Simulation summary

gaseous TiCl3Br, name: bromotrichlorotitanium by CCSD(T)//ωB97X-D3(BJ) → ionization energy without geometry relaxation 11.15 eV
gaseous Mg(O2CH)2, name: bis(formato)magnesium by ωB97X-D3(BJ) → Hirshfeld atomic charge of Mg 0.71 e, Hirshfeld charge on each formato ligand -0.35 e
H-passivated Si(100)-(2×1), each dimer atom bonded to one H, reaction Si-H* + Si(OEt)4 → Si-Si(OEt)3* + EtOH (ligand exchange on a hydrogen-ended surface), in-plane supercell area 1.18 nm² by r²SCAN+rVV10 (remark: crowded by its periodic images; the saddle covers only part of the step) → zero-point vibrational contribution to the activation energy out of the adsorbed precursor state 0.03 eV, zero-point energy correction to the transition-state energy relative to the separated reactants 0.03 eV
amorphous In-Ga-Zn oxide (In:Ga:Zn = 5:1:6), Zn atom (with a share of the trapped electrons; neighbours O at 1.99, 2.00 and 2.01 Å; nearest metal Ga at 2.54 Å; 1.72 Å from the defect) at an O vacancy (charge 0; the missing O was bonded to 1 In, 1 Ga and 1 Zn; nearest metals Ga at 1.5 Å, Zn at 1.7 Å, In at 2.4 Å, Zn at 3.2 Å and In at 3.7 Å) by HSE06 ΔSCF on r²SCAN geometries (remark: not checked against measurements; a learned potential made the glass) → Zn 2p core-level shift (CLS) from the mean Zn binding energy in the pristine film -0.24 eV
amorphous Cu50Ta50, without spin by DFT-r2SCAN (remark: not checked against measurements; a learned potential made the glass) → volumetric mass density 13.54 g/cm3, density of states at the Fermi level 0.66 states/(eV atom)
formation of cyclo[C(C)CHCHCHCH]* and H* from cyclo[C(CH)CHCHCHCH]* on the Ir(111) facet by harmonic transition-state theory on optB88-vdW//rev-vdW-DF2 (remark: the same calculation in rev-vdW-DF2 missed its lab check on barriers) → lg(k_fwd/s⁻¹) at 200 °C 6.9, lg(k_fwd/s⁻¹) at 300 °C 8.0, lg(k_fwd/s⁻¹) at 400 °C 8.8, log10 of the reverse rate coefficient in s⁻¹ per surface site at 300 °C, for unit coverages of the reacting species 7.6
bare (10-10) face of AlN, C atom (in CH3; bonded to 3 H, and to Al of the surface) of reacted SiMe4 (split into C3H9Si (on Al and N) and CH3 (on Al)), adsorbed at an areal density of 1.08/nm² by r²SCAN on r²SCAN+rVV10 geometries (remark: other products may be lower) → ground-state Bader charge of C -0.68 e, Bader atomic charge q(C) in the core-hole final state, hole charge counted -1.36 e, Bader electrons gained by the adsorbate upon core-hole creation (overestimates the charge transfer) 0.18
bare, unpassivated amorphous InGaZnO4, surface Zn atom (bonded to 3 O, and to I of the adsorbate; 0.9 Å below the adsorbate-free surface's top heavy atom; one of 3 alike) beside reacted SiH2I2 (split into H2ISi (on O) and I (on Zn)), adsorbed at an areal density of 0.86/nm² by PBEsol ΔSCF on r²SCAN+rVV10 geometries (remark: its lab check passed, but had no case like this; one small patch, and a learned potential made the glass; its calibration, in a metal, may not carry over; other products may be lower) → Zn 2p3/2 BE (vs. E_vac of the adsorbate-free surface, one-point calibration to experiment) 1027.81 eV
surface reaction SiH3SiH2SiH2(a) → SiH3SiH2(a) + SiH2(a) on Si-terminated MnP-structured RhSi(011) (axes b < a < c) by harmonic transition-state theory on r²SCAN+rVV10//rev-vdW-DF2 (remark: the same calculation in rev-vdW-DF2 missed its lab check on barriers; the saddle has no imaginary mode on a rigid slab) → lg(k_fwd/s⁻¹) at 200 °C 5.8, lg(k_fwd/s⁻¹) at 300 °C 7.1, lg(k_fwd/s⁻¹) at 400 °C 8.1
an extra F atom in amorphous Ta4N5, in one cell, at the most stable site, with nearby atoms Ta 2.08, Ta 2.27, Ta 2.30 Å away, without zero-point energy by PBEsol on rescaled r²SCAN geometries (remark: not checked against measurements; a most stable site has a host atom moved to another place, and a lower one may have been missed; a learned potential made the glass) → E_sol (most stable site, per atom, vs. F2 gas) -4.06 eV
the third transition state in the aqueous cleavage of the Si-Sn bond of SiF3-SnH3 (a cluster model of SiGeSn) by OH⁻, 3 further explicit waters, etchant at 1 mol/L, associative path; at this point: Si-O forms by B3LYP-D4/C-PCM → Si–Sn_LG distance (LG: leaving group) 4.984 Å, imaginary frequency magnitude 68 cm⁻¹, Si···O distance for the bond being formed 3.236 Å, ∠(forming bond, bond to LG) 57 degrees
Al(CH2CHCH2)(C2H5)2 on Al/Ni-terminated NiAl(110) by rev-vdW-DF2 (remark: this method missed its lab check) → adsorption energy (negative values indicate binding) -1.49 eV, formation energy, ΔE_form, using solid Al, CH4 gas and H2 gas as references 4.67 eV
amorphous Ga2O3, O atom (bonded to 3 Ga; 3.35 Å from the defect) at an O vacancy (charge 0; the missing O was bonded to 3 Ga; nearest metals Ga at 1.5 Å, Ga at 1.6 Å, Ga at 2.5 Å, Ga at 3.3 Å and Ga at 3.3 Å) by HSE06 on r²SCAN geometries (remark: such values missed their lab check; a learned potential made the glass) → NQCC C_Q for ¹⁷O 6.16 MHz
hydrogenated amorphous silicon carbonitride (SiCN:H) with 39% H (modelled as Si36N22C28H54), reaction Si-N + NH3 → Si-NH2 + H-N of one molecule with one Si-N bond, at one 1.79 Å bond picked for a low product, with the attacked Si bonded to 4 N, and the leaving N to 3 Si at angles of 112° and 127° to the bond by r²SCAN on r²SCAN+rVV10 geometries (remark: not checked against measurements; the glass is a bond-switching model) → relative energy ΔE of the reactant complex (free gas + empty glass = 0) -0.21 eV
clean Co(0001) surface, bis(cyclopentadienyl)cobalt adsorbed on a full inhibitor layer of (dimethylamino)trimethylsilane (bound by SiMe3(NMe2) → SiC5H14N* + ½ H2; 2.0 per nm²), surface cell area 1.47 nm², p = 10 Pa by transition-state theory on r²SCAN+rVV10 (remark: not checked against measurements; with estimated vibrations) → common logarithm of the fraction of sites occupied by the intact molecule at equilibrium at 250 °C, disregarding reactions -6.5
hexagonal 2H-WS2 (P63/mmc) with S sites 2.08% occupied by P (7.7×10²⁰ dopants/cm³), layered bulk, neutral dopants in a periodic supercell, undoped r2SCAN+rVV10 lattice parameters, without SOC by HSE06 on r²SCAN+rVV10 geometries (remark: this method missed its lab check) → theoretical doping-induced band gap change between the host-like band edges -0.134 eV